First-principles data

gaseous WI5 / PBE0-D3(BJ) / min. d(W-I) (central atom–ligand): 2.547 Å / longest center-to-ligand W-I distance: 2.655 Å / q(W) of the central atom, IAO: 0.69 e / QTAIM charge on the central W: 1.46 e